Calculated properties

Formula & Space group & Case & Theory & Result \\
\hline
BiSbTe₃ & - & free-standing 2D crystal, +0.5% biaxial strain in its plane & PBEsol & E_strained − E_unstrained 0.356 meV/atom; mean in-plane stress (σxx + σyy)/2 (negative in compression) 0.366 N/m \\
Ta₄WC₅ & I4/m & +1.5% uniaxial strain along [001] & PET-OMAD-S (machine-learned potential) & E_strained − E_unstrained 4.134 meV/atom; axial stress under uniaxial loading (tensile positive) 8.125 GPa \\
CdSbS₂Br & C2/m & +3% uniaxial strain along [100], other dimensions held & PET-MAD-S 1.6 (machine-learned potential) & E_strained − E_unstrained 3.237 meV/atom; axial stress under uniaxial loading (tensile positive) 1.304 GPa \\
SiGe & P3̄m1 & -1.2% biaxial strain in the (0001) plane & PBEsol & E_strained − E_unstrained 4.074 meV/atom; mean in-plane stress σ∥ (positive = tensile) -2.546 GPa \\
ZrSnS₄ & - & free-standing 2D crystal, +2.4% uniaxial strain in its plane, at right angles to a shortest lattice vector & rev-vdW-DF2 & E_strained − E_unstrained 3.759 meV/atom; in-plane uniaxial stress (+ tensile, − compressive) 1.248 N/m \\
HfSi₃O₈ & C2 & -1.6% uniaxial strain along [001] & PET-OMAD-S (machine-learned potential) & E_strained − E_unstrained 0.484 meV/atom; axial stress under uniaxial loading (tensile positive) -0.493 GPa \\
CdZnSnO₄ & Pmma & +1.6% biaxial strain in the (001) plane, other dimensions held & vdW-DF-cx & E_strained − E_unstrained 6.473 meV/atom; mean in-plane stress σ∥ (positive = tensile) 4.690 GPa \\
ZrTaSe₄ & - & free-standing 2D crystal, +1.6% biaxial strain in its plane & PET-OMat-S (machine-learned potential) & E_strained − E_unstrained 5.081 meV/atom; mean in-plane stress (σxx + σyy)/2 (negative in compression) 1.299 N/m \\